DFT results

Crystal	Symmetry	System	Theory	Result
tetragonal W3Ge	P4/mmm, No. 123	lattice fixed to that of V3Ge	r²SCAN	ρλ perpendicular to the c-axis 6.426 10⁻¹⁶ Ω m²; ρ_0λ along c 7.288 10⁻¹⁶ Ω m²
rhombohedral ZrPtSi2	R-3m, No. 166	-	r²SCAN	ρλ perpendicular to the c-axis 29.91 10⁻¹⁶ Ω m²; ρ_0λ along c 21.85 10⁻¹⁶ Ω m²
rhombohedral AgCuAl4	R-3m, No. 166	-	GGA-PBEsol	ρλ perpendicular to the c-axis 9.701 10⁻¹⁶ Ω m²; ρ_0λ along c 10.76 10⁻¹⁶ Ω m²; ν (Hill average) 0.302; isotropic aggregate V_P 5.890 km s⁻¹; transverse wave speed c_T in a polycrystalline solid 3.134 km s⁻¹; elastic Debye temperature θ_D 405.8 K
trigonal SrYZn2Si2	P-3m1, No. 164	-	GGA-PBEsol	ρλ perpendicular to the c-axis 16.98 10⁻¹⁶ Ω m²; ρ_0λ along c 73.61 10⁻¹⁶ Ω m²; ν (Hill average) 0.214; isotropic aggregate V_P 5.368 km s⁻¹; transverse wave speed c_T in a polycrystalline solid 3.237 km s⁻¹; elastic Debye temperature θ_D 386.3 K
EuGe2-type BaSi2	-	-1.5% (0001) biaxial strain	GGA-PBEsol	ρλ perpendicular to the c-axis 19.75 10⁻¹⁶ Ω m²; ρ_0λ along c 25.36 10⁻¹⁶ Ω m²; strain-induced change in total energy 4.801 meV/atom; average in-plane stress (σ_xx + σ_yy)/2 (tensile > 0) -2.157 GPa
BaLa2YRu	P4/mmm	-	GGA-PBEsol	ρλ perpendicular to the c-axis 21.22 10⁻¹⁶ Ω m²; ρ_0λ along c 20.13 10⁻¹⁶ Ω m²; ν (Hill average) 0.304; isotropic aggregate V_P 3.356 km s⁻¹; transverse wave speed c_T in a polycrystalline solid 1.779 km s⁻¹; elastic Debye temperature θ_D 181.9 K
W2RuNi	I4/mmm	-	r²SCAN	ρλ perpendicular to the c-axis 8.229 10⁻¹⁶ Ω m²; ρ_0λ along c 10.89 10⁻¹⁶ Ω m²
trigonal MgLaAu2Zn2	P-3m1, No. 164	-	GGA-PBEsol	ρλ perpendicular to the c-axis 11.96 10⁻¹⁶ Ω m²; ρ_0λ along c 16.52 10⁻¹⁶ Ω m²; ν (Hill average) 0.404
VTaC	R3m	-	mBEEF	ρλ perpendicular to the c-axis 14.67 10⁻¹⁶ Ω m²; ρ_0λ along c 11.72 10⁻¹⁶ Ω m²
tetragonal CaLuZn	I4mm, No. 107	lattice fixed to that of CaLaZn	r²SCAN	ρλ perpendicular to the c-axis 19.71 10⁻¹⁶ Ω m²; ρ_0λ along c 16.14 10⁻¹⁶ Ω m²
Ni2CuAl	P4/mmm	-	r2SCAN+rVV10	ρλ perpendicular to the c-axis 23.70 10⁻¹⁶ Ω m²; ρ_0λ along c 12.74 10⁻¹⁶ Ω m²
tetragonal ZnZrNi2	P4/mmm, No. 123	lattice fixed to that of MgZrNi2	GGA-PBEsol	ρλ perpendicular to the c-axis 9.274 10⁻¹⁶ Ω m²; ρ_0λ along c 10.33 10⁻¹⁶ Ω m²
CaYSe2	R-3m	-	BEEF-vdW	ρλ perpendicular to the c-axis 16.37 10⁻¹⁶ Ω m²; ρ_0λ along c 28.53 10⁻¹⁶ Ω m²
CaPd2PSb	I4mm	-	GGA-PBEsol	ρλ perpendicular to the c-axis 17.34 10⁻¹⁶ Ω m²; ρ_0λ along c 11.86 10⁻¹⁶ Ω m²; ν (Hill average) 0.364; isotropic aggregate V_P 4.441 km s⁻¹; transverse wave speed c_T in a polycrystalline solid 2.054 km s⁻¹; elastic Debye temperature θ_D 257.3 K
tetragonal Ca3CuSn2	P4/mmm, No. 123	-	GGA-PBEsol	ρλ perpendicular to the c-axis 11.51 10⁻¹⁶ Ω m²; ρ_0λ along c 30.06 10⁻¹⁶ Ω m²; ν (Hill average) 0.266; isotropic aggregate V_P 4.025 km s⁻¹; transverse wave speed c_T in a polycrystalline solid 2.271 km s⁻¹; elastic Debye temperature θ_D 257.2 K
rhombohedral SnCu	R-3m, No. 166	-	GGA-PBEsol	ρλ perpendicular to the c-axis 6.611 10⁻¹⁶ Ω m²; ρ_0λ along c 10.57 10⁻¹⁶ Ω m²; total energy with respect to the P63/mmc structure 182.1 meV/atom
tetragonal YRuSi	P4/nmm, No. 129	-	GGA-PBEsol	ρλ perpendicular to the c-axis 15.76 10⁻¹⁶ Ω m²; ρ_0λ along c 16.06 10⁻¹⁶ Ω m²; ν (Hill average) 0.266; isotropic aggregate V_P 5.524 km s⁻¹; transverse wave speed c_T in a polycrystalline solid 3.118 km s⁻¹; elastic Debye temperature θ_D 388.7 K
tetragonal Hf2Te	I4/mmm, No. 139	-	GGA-PBEsol	ρλ perpendicular to the c-axis 12.25 10⁻¹⁶ Ω m²; ρ_0λ along c 10.82 10⁻¹⁶ Ω m²
hexagonal CdHfZn4	P6/mmm, No. 191	-	GGA-PBEsol	ρλ perpendicular to the c-axis 14.40 10⁻¹⁶ Ω m²; ρ_0λ along c 10.63 10⁻¹⁶ Ω m²; ν (Hill average) 0.309; isotropic aggregate V_P 3.984 km s⁻¹; transverse wave speed c_T in a polycrystalline solid 2.095 km s⁻¹; elastic Debye temperature θ_D 275.3 K
Au	-	uniaxially strained by -0.75% along [111]	optB86b-vdW	ρλ perpendicular to the c-axis 8.436 10⁻¹⁶ Ω m²; ρ_0λ along c 8.485 10⁻¹⁶ Ω m²
hexagonal PtZnAg2	P-6m2, No. 187	-	SOGGA	ρλ perpendicular to the c-axis 7.832 10⁻¹⁶ Ω m²; ρ_0λ along c 16.21 10⁻¹⁶ Ω m²
hexagonal SrAu3Ga2	P6/mmm, No. 191	-	GGA-PBEsol	ρλ perpendicular to the c-axis 16.83 10⁻¹⁶ Ω m²; ρ_0λ along c 9.829 10⁻¹⁶ Ω m²; ν (Hill average) 0.354; isotropic aggregate V_P 3.389 km s⁻¹; transverse wave speed c_T in a polycrystalline solid 1.609 km s⁻¹; elastic Debye temperature θ_D 197.9 K
tetragonal AuAgCu2	P4/mmm, No. 123	-	r²SCAN	ρλ perpendicular to the c-axis 8.826 10⁻¹⁶ Ω m²; ρ_0λ along c 9.002 10⁻¹⁶ Ω m²
tetragonal Cu3Sn	I4/mmm, No. 139	lattice fixed to that of Cu3Ge	GGA-PBEsol	ρλ perpendicular to the c-axis 8.619 10⁻¹⁶ Ω m²
tetragonal Mg2TaIn	P4/mmm, No. 123	lattice fixed to that of Mg2HfIn	r²SCAN	ρλ perpendicular to the c-axis 20.68 10⁻¹⁶ Ω m²; ρ_0λ along c 20.38 10⁻¹⁶ Ω m²
rhombohedral LaNiCuZn	R3m, No. 160	lattice fixed to that of YNiCuZn	r²SCAN	ρλ perpendicular to the c-axis 9.760 10⁻¹⁶ Ω m²; ρ_0λ along c 20.49 10⁻¹⁶ Ω m²
Ag2GeSn	P4/mmm	-	GGA-PBEsol	ρλ perpendicular to the c-axis 8.796 10⁻¹⁶ Ω m²; ρ_0λ along c 10.72 10⁻¹⁶ Ω m²; ν (Hill average) 0.450; isotropic aggregate V_P 3.347 km s⁻¹; transverse wave speed c_T in a polycrystalline solid 1.006 km s⁻¹; elastic Debye temperature θ_D 127.5 K
rock-salt HfN	Fm-3m	+1.6% uniaxial strain along [111]	r2SCAN+SOC	ρλ perpendicular to the c-axis 6.843 10⁻¹⁶ Ω m²; ρ_0λ along c 6.796 10⁻¹⁶ Ω m²; strain-induced change in total energy 2.778 meV/atom; uniaxial stress σ (positive in tension) 4.923 GPa
trigonal Ni2CuAl2	P3m1, No. 156	-	GGA-PBEsol	ρλ perpendicular to the c-axis 7.122 10⁻¹⁶ Ω m²; ρ_0λ along c 11.51 10⁻¹⁶ Ω m²; ν (Hill average) 0.328; isotropic aggregate V_P 6.096 km s⁻¹; transverse wave speed c_T in a polycrystalline solid 3.087 km s⁻¹; elastic Debye temperature θ_D 438.3 K
LaAgNiZn	R3m	on the lattice of LaRhNiZn	GGA-PBEsol	ρλ perpendicular to the c-axis 10.09 10⁻¹⁶ Ω m²; ρ_0λ along c 24.31 10⁻¹⁶ Ω m²
ScHfN	P3m1	-	r²SCAN	ρλ perpendicular to the c-axis 12.43 10⁻¹⁶ Ω m²; ρ_0λ along c 23.30 10⁻¹⁶ Ω m²
tetragonal BaSrZn2	P4/mmm, No. 123	-	r²SCAN	ρλ perpendicular to the c-axis 14.70 10⁻¹⁶ Ω m²; ρ_0λ along c 19.93 10⁻¹⁶ Ω m²